Formula  Symmetry  Case  Functional  Remark  Defect formation energy [eV]
La2AgCu3As4  P-4m2  neutral As vacancy (site 3 of 3), 30-atom cell, from the pure elements  GGA-PBEsol  -  2.13
Na₂ThF₆  P3̄1m, #162  neutral F-site vacancy (VF), 27-atom host supercell, chemical potentials taken from the elemental phases  mBEEF  doubtful: it includes the strain energy of another functional's geometry  6.82
Hf2Ta2Se7Te  Pm  neutral Se vacancy (site 3 of 7), 24-atom cell, from the pure elements  r2SCAN-L  doubtful: it includes the strain energy of another functional's geometry  2.17
Pb₅SnSSe₅  P1, #1  neutral S-on-Se antisite (SSe) (site 3 of 5), 36-atom host supercell, chemical potentials taken from the elemental phases  DFT-LDA  doubtful: it includes the strain energy of another functional's geometry  -0.10
SrNiCu₂  R3m, #160  neutral Sr-site vacancy (VSr), 32-atom host supercell, chemical potentials taken from the elemental phases  GGA-PBEsol  -  2.87
CaFe₄Al₈  I4/mmm, #139  neutral Fe-site vacancy (VFe), 26-atom host supercell, chemical potentials taken from the elemental phases  r²SCAN  -  1.89
La₄Zn₃Bi₈  Fmm2, #42  neutral Bi-site vacancy (VBi) (site 2 of 3), 30-atom host supercell, chemical potentials taken from the elemental phases  MACE-MPA-0 (machine-learned potential)  -  1.24
Pd₅Sn  Cmmm, #65  neutral Pd-site vacancy (VPd) (site 3 of 3), 36-atom supercell, Pd-rich conditions  MS-PBEl  doubtful: it includes the strain energy of another functional's geometry  1.26
NiZn₆  Cmcm, #63  neutral Zn-site vacancy (VZn) (next to 2 Ni and 9 Zn), 28-atom supercell, Ni-rich conditions  PET-OMat-S (machine-learned potential)  -  0.69
UAsS  I4/mmm, #139  neutral S-site vacancy (VS), 30-atom host supercell, chemical potentials taken from the elemental phases  HSE  doubtful: it includes the strain energy of another functional's geometry  3.58
ordered In₀.₄Al₀.₆P₀.₂As₀.₈  R3m, #160  neutral Al-site vacancy (VAl) (next to 3 As and 1 P), 40-atom host supercell, chemical potentials taken from the elemental phases  AM05  doubtful: it includes the strain energy of another functional's geometry  3.71
YAlSi2  P-3m1  neutral Si vacancy (4-fold site), 32-atom cell, from the pure elements  HSE  doubtful: it includes the strain energy of another functional's geometry  1.60
CaMg₂Al₂N₄  Cm, #8  neutral Mg-site vacancy (VMg) (3-fold site), 27-atom host supercell, chemical potentials taken from the elemental phases  TPSS  doubtful: it includes the strain energy of another functional's geometry  5.04
Pt₄Cu₃Al₃  P3m1, #156  neutral Pt-site vacancy (VPt) (next to 4 Al and 4 Cu), 30-atom host supercell, chemical potentials taken from the elemental phases  r²SCAN  -  2.01
ZnIrF6  R-3  neutral Ir-on-Zn antisite, 32-atom cell, from the pure elements  MACE-MPA-0 (machine-learned potential)  -  4.22
HfVS₂Se₂  -  neutral Hf-site vacancy (v_Hf) in a sheet, 36-atom host supercell, chemical potentials taken from the elemental phases  GGA-PBEsol  -  5.61
IrCo3Ag3Cu  P-4m2  neutral Co vacancy (next to 4 Ag, 4 Co and 4 Cu), 32-atom cell, from the pure elements  GGA-PBEsol  -  0.55
CrAl₇  Fm3̄m, #225  neutral Cr-site vacancy (VCr), 32-atom supercell, Al-rich conditions  mBEEF  -  0.33
Cd5ZnS5Te  Cm  neutral S vacancy (site 3 of 5), 36-atom cell, from the pure elements  r²SCAN  -  3.26
Sc₅Co₂Au  Fmmm, #69  neutral Au-on-Sc antisite (AuSc) (site 3 of 3), 32-atom host supercell, chemical potentials taken from the elemental phases  GAM  doubtful: it includes the strain energy of another functional's geometry  0.07
YGa3Al2  P-3m1  neutral Ga vacancy (14-fold site), 36-atom cell, from the pure elements  GGA-PBEsol  doubtful  1.15
Pd₁₂CuSb₃  P4/mmm, #123  neutral Pd-site vacancy (VPd) (site 5 of 5), 32-atom host supercell, chemical potentials taken from the elemental phases  r2SCAN+SOC  doubtful: it includes the strain energy of another functional's geometry  0.73
CaZrTi₂O₇  C2, #5  neutral O-site vacancy (VO) (site 4 of 4), 33-atom host supercell, chemical potentials taken from the elemental phases  r²SCAN  -  6.21
VPt₁₂Au₃  P4/mmm, #123  neutral Au-site vacancy (v_Au) (site 2 of 2), 32-atom host supercell, chemical potentials taken from the elemental phases  r²SCAN  -  0.48
ordered Sn₀.₃₇₅Si₀.₆₂₅  P3m1, #156  neutral Sn-site vacancy (VSn) (next to 4 Sn), 32-atom supercell, Sn-rich conditions  PET-OMAD-S (machine-learned potential)  -  -0.28
ordered Si₀.₅Sn₀.₅  Imm2, #44  neutral Sn-site vacancy (VSn) (site 3 of 5), 30-atom supercell, Sn-rich conditions  DFT-LDA  doubtful: it includes the strain energy of another functional's geometry  2.22
TaNb3AsP3  Cm  neutral As-on-Nb antisite (site 1 of 6), 32-atom cell, from the pure elements  HSE  doubtful: it includes the strain energy of another functional's geometry  5.05
Ti6InBi  Pm-3  neutral In vacancy, 32-atom cell, from the pure elements  HSE  doubtful: it includes the strain energy of another functional's geometry  4.00
MgInAl  P4/nmm  neutral Al-on-In antisite, 54-atom cell, from the pure elements  r²SCAN  -  0.35
Sc₄IrCu₂In  R3̄m, #166  neutral Ir-site vacancy (VIr), 32-atom host supercell, chemical potentials taken from the elemental phases  GGA-PBEsol  -  2.97
In₂NP  Cm, #8  neutral In-site vacancy (VIn) (site 1 of 6), 36-atom host supercell, chemical potentials taken from the elemental phases  r²SCAN  -  3.68
Li₂HgBr₄  I4̄2m, #121  neutral Hg-on-Li antisite (HgLi), 35-atom host supercell, chemical potentials taken from the elemental phases  HSE  doubtful: it includes the strain energy of another functional's geometry  3.54